Calculated properties

Within HSE06+D3, Tl7O2F3 (#160) is found to have a calculated E_g of 0.06 eV. Gd2In (P63/mmc) was studied in DFT (r2SCAN), where its shear elastic modulus equals 26 GPa and its E-modulus equals 67 GPa. TcBe2 (P63/mmc) was studied in DFT (r2SCAN), where its heat of formation equals -0.42 eV atom⁻¹. CaNaSb (#216) was studied in an optimally tuned hybrid (PBE-based, with a spin-orbit correction), where its calculated band gap indirectness (E_dir − E_g) from the optimally tuned hybrid equals 0.29 eV.